Si(100)-(2×1), with one H on each dimer atom, V atom (in C6H14O3V; bonded to 3 O, and to Si of the surface) of the adsorbed product of the step Si-H* + VO(OiPr)3 → Si-VO(OiPr)2* + iPrOH, coverage 0.85 per nm²; r²SCAN ΔSCF on r²SCAN+rVV10 geometries (remark: not checked against measurements; the product may have lower forms; less sure, as electrons probably drifted into a level that the hole pulls down; less sure for a transition metal in a compound); core-level V 2p3/2 binding-energy shift (relative to V bonded to 4 O in gaseous VO(OiPr)3) -2.10 eV; final-state (screening) part of the V 2p3/2 shift (relative to V bonded to 4 O in gaseous VO(OiPr)3) -2.15 eV